First-principles data

Formula & Symmetry & System & Method & Result \\
\hline
Ir2CoAl4 & R-3m & - & mBEEF & density of states within about 0.4 eV of the Fermi energy 0.500 states/eV per atom \\
Sc4SbS3 & P63/mmc, #194 & Pb(Sb) defect, 1 in 6 & DFT (PBEsol) & density of states within about 0.4 eV of the Fermi energy 0.520 states/eV per atom \\
SrZn & Pnma & neutral C interstitial, 32-atom cell & DFT (PBEsol) & density of states within about 0.4 eV of the Fermi energy 0.814 states/eV per atom \\
Cu13Pd3 & Amm2, #38 & B(i)× defect, 32-atom cell & r2SCAN meta-GGA & density of states within about 0.4 eV of the Fermi energy 0.278 states/eV per atom \\
Ti3TaC2 & R-3m & - & DFT (PBEsol) & density of states within about 0.4 eV of the Fermi energy 0.660 states/eV per atom \\
MnV3 & Pm-3n, #223 & v(Mn)× defect, 32-atom cell & r2SCAN meta-GGA & density of states within about 0.4 eV of the Fermi energy 1.022 states/eV per atom \\
Nb2ScB6 & P-31m, #162 & V(Sc)× defect, 54-atom cell & r2SCAN meta-GGA & density of states within about 0.4 eV of the Fermi energy 0.185 states/eV per atom \\
Hf2NbPd15Si3 & Cmmm & - & HSE06 hybrid DFT & density of states within about 0.4 eV of the Fermi energy 0.349 states/eV per atom \\
Ni15CoMn4 & P4/mmm, #123 & Cu(Mn) defect (site 1 of 2), 25% Cu & HSE06 hybrid DFT & density of states within about 0.4 eV of the Fermi energy 0.323 states/eV per atom; near-EF spin polarization -30.73 %; total spin magnetic moment of the cell 24.02 μB; highest spin moment of any atom 3.905 μB \\
Pd4LaSe2 & P42/mnm, #136 & Ba(La) defect, 1 in 4 & r²SCAN+rVV10 & density of states within about 0.4 eV of the Fermi energy 0.490 states/eV per atom \\
Al7Ni2Co5 & P-1, #2 & - & HSE06 hybrid DFT & density of states within about 0.4 eV of the Fermi energy 0.256 states/eV per atom; near-EF spin polarization 4.64 %; highest spin moment of any atom 1.202 μB \\
In3Sr9O2 & P-3, #147 & Ga(In) defect (site 1 of 2), 1 in 9 & r²SCAN-L & density of states within about 0.4 eV of the Fermi energy 0.811 states/eV per atom \\